compound	system	functional	remark	surface deformation energy [eV]	adsorbate deformation energy [eV]	interaction energy of adsorbate and substrate frozen in their adsorbed geometries [eV]	non-local van der Waals contribution to the adsorption energy [eV]	zero-point energy change upon adsorption (ΔZPE) [eV]	maximum harmonic frequency of the adsorbate [cm^-1]
N2 adsorbed on bare C54-TiSi2(001)	coverage 0.64 per nm², intact	r2SCAN+rVV10	the thin slab distorts; the surface is metastable, as it has a lower form; a bond of the surface opens	1.28	3.87	-6.10	-0.17	0.07	978